crystal & symmetry & case & observed & functional & remark & result \\
\hline
TaNbCo5Ni & No. 123 & Fe(Co) (next to 8 Co and 4 Nb), substituted fraction x = 1/20 & - & r2SCAN+rVV10 & - & average DOS within approximately ±0.4 eV of the Fermi level 0.499 states/eV per atom; spin polarization around the Fermi energy -66.00 %; net magnetic moment of the simulation cell (spin only) 11.52 μB; largest local spin magnetic moment μ_spin 2.247 μB \\
Pd6Te5S & R32 & - & - & HSE06 hybrid DFT & - & ΔEf -0.40 eV/atom \\
NaLi3Ti4Ir4Sn4 & No. 215 & - & - & HSE06 hybrid DFT & - & calculated electronic band gap 1.80 eV \\
Sc5BiSb3Te & No. 63 & - & - & r2SCAN meta-GGA & - & cell volume per atom 25.9 Å^3/atom \\
Y2RhAl4Ge2 & No. 139 & (100) facet, 6.2 Å thick film & - & HISS & - & workfunction 4.19 eV \\
Sr2LaF8 & Immm & (001) surface, 18.2 Å film & - & GGA-PBEsol & - & average DOS within approximately ±0.2 eV of the Fermi level 0.587 states/eV per atom \\
HfTiNi2SiGe & No. 8 & - & - & HSE06 hybrid DFT & - & cell volume per atom 15.2 Å^3/atom \\
Sc6PtSe5 & No. 12 & (010) facet, 17.2 Å thick film & - & GGA-PBEsol & - & surface energy 1.00 J/m² \\
TiAlV2C4 & C2/m & (010) surface, 5.9 Å film & - & HSE06 hybrid DFT & doubtful: it includes the strain energy of another functional's geometry & surface energy 3.07 J/m² \\
Ga5Al3As8 & P-4m2 & Bi substituting for As (next to 1 Al and 3 Ga), 1 in 32 & - & GGA-PBEsol & - & substitution energy E_sub 1.22 eV \\
Ca5MgTe5S & Cm & - & - & SevenNet-l3i5 (machine-learned potential) & - & polycrystalline transverse sound velocity 2.182 km/s; elastic Debye temperature θD 232.0 K \\
double perovskite Sr2CoTeO6 & - & Mn(Co), substituted fraction x = 1/4 & - & GGA-PBEsol & doubtful: the moment doesn't fit the electron count, so bands are partly filled on this k-mesh & net magnetic moment of the simulation cell (spin only) 13.78 μB; largest local spin magnetic moment μ_spin 3.943 μB \\
HfPd2In & No. 123 & (110) facet, 9.5 Å thick film & bulk HfPd2In (Heusler, Fm-3m): band gap = 0 eV (a metal, no gap) & r2SCAN+SOC & - & calculated electronic band gap 0.00 eV \\
SnGeTe3 & No. 46 & - & - & GGA-PBEsol & - & unit-cell parameter a 4.178 Å; lattice constant b 12.49 Å; c 11.87 Å; density 6.159 g/cc; mean nearest-neighbour distance 2.842 Å; min. internuclear distance 2.795 Å \\
ZrTiPdIn & No. 99 & - & - & rev-vdW-DF2 & - & average DOS within approximately ±0.2 eV of the Fermi level 1.034 states/eV per atom; avg. Fermi velocity vF 2.635 10⁵ m/s \\
Rb2PdH4 & No. 136 & - & - & DD-PBE0 & - & calculated electronic band gap 5.85 eV \\
MnFe15 & No. 221 & neutral V(Fe) (site 2 of 4), 32-atom supercell, Fe-rich conditions & - & r2SCAN meta-GGA & - & formation energy E_f 1.72 eV \\
HfV3O8 & No. 8 & neutral v(V) (site 2 of 3), 36-atom host supercell & - & r2SCAN meta-GGA & - & average DOS within approximately ±0.4 eV of the Fermi level 0.082 states/eV per atom; spin polarization around the Fermi energy 75.40 %; net magnetic moment of the simulation cell (spin only) 4 μB; largest local spin magnetic moment μ_spin 0.853 μB \\
MnCo3Ga4 & No. 123 & (110) facet, 5.9 Å thick film & - & GGA-PBEsol & doubtful: the cells may be in different spin or electronic states, so their differences needn't come from the stated change & spin polarization around the Fermi energy -2.87 % \\
NbRhCoGa & F-43m & (110) surface, 8.6 Å film & - & HSE06 hybrid DFT & - & net magnetic moment μ 0.26 μB per atom \\
Mg2CdZnO4 & I-42m & Cu substituting for Cd, 1 in 8 & - & r2SCAN meta-GGA & doubtful: the run may have ended in a false, metastable or unconverged electronic or spin state & largest local spin magnetic moment μ_spin 0.632 μB \\
NbFeNiGa & No. 216 & neutral Nb(Fe), 32-atom host supercell & - & r2SCAN meta-GGA & - & average DOS within approximately ±0.4 eV of the Fermi level 0.548 states/eV per atom; spin polarization around the Fermi energy 11.06 %; net magnetic moment of the simulation cell (spin only) 12.68 μB; largest local spin magnetic moment μ_spin 1.637 μB \\
MgZrZn2 & No. 225 & (110) facet, 20.7 Å thick film & - & GAM & - & calculated electronic band gap 0.00 eV \\
Ca5Pt2 & No. 15 & - & - & r2SCAN meta-GGA & - & average DOS within approximately ±0.4 eV of the Fermi level 0.519 states/eV per atom \\
CrAl3 & No. 194 & (0001) facet, 4.5 Å thick film & - & r2SCAN meta-GGA & doubtful & surface energy 1.10 J/m² \\
LaPSe & No. 62 & (010) facet, 11.6 Å thick film & - & r2SCAN meta-GGA & - & mean nearest-neighbour distance 2.681 Å; film thickness measured between the outermost atomic centers 10.30 Å; min. internuclear distance 2.137 Å \\
NbCo3C4 & Pm-3m & - & - & PBEsol+DMFT & - & maximum long-time d-shell magnetic moment in the paramagnetic phase 0.069 μB; maximum equal-time d-shell moment 1.594 μB; mass enhancement m*/m 1.188 \\
In2AlF6 & C2/m & - & - & SG4 & - & average DOS within approximately ±0.2 eV of the Fermi level 0.057 states/eV per atom \\
SrPdZnSn2 & No. 129 & (100) facet, 9.1 Å thick film & - & OFR2 & doubtful & average DOS within approximately ±0.2 eV of the Fermi level 0.560 states/eV per atom \\
V5Ga3 & No. 119 & (100) facet, 5.5 Å thick film & - & r2SCAN meta-GGA & - & mean nearest-neighbour distance 2.553 Å; film thickness measured between the outermost atomic centers 3.953 Å; min. internuclear distance 2.445 Å \\
K2ScTlI6 & No. 146 & Se(I) (site 2 of 2), substituted fraction x = 1/24 & - & GGA-PBEsol & - & net magnetic moment of the simulation cell (spin only) 1 μB; largest local spin magnetic moment μ_spin 0.366 μB \\
Sc4Co6InGa & P-3m1 & - & - & rev-vdW-DF2 & doubtful & average DOS within approximately ±0.4 eV of the Fermi level 1.216 states/eV per atom; spin polarization around the Fermi energy -14.52 %; largest local spin magnetic moment μ_spin 0.219 μB \\